formula	symmetry	system	theory	remark	result
orthorhombic In₅N₂Sb₃	Imm2	-	v2-sregTM	-	computed band gap 0.00 eV
tetragonal Ba₃Gd₂Se₆	I4/mmm	lattice fixed to that of Ba₃Lu₂Se₆	GGA-PBEsol	-	mean distance to the nearest neighbour 2.799 Å; mean distance from the Gd site to its 5 nearest neighbours 2.684 Å
monoclinic As₄S₃Se₂	C2/c	-1.2% strain applied along the [100] axis	MGGAC	-	median energy of the optical transitions 4.883 eV
orthorhombic Ag₂AsF₅O	Imm2	-1% equibiaxial strain in (001)	DD-RSH-CAM	doubtful: the result may have an error that comes from the set-up or the analysis	onset of strong absorption (10 per μm) 8.595 eV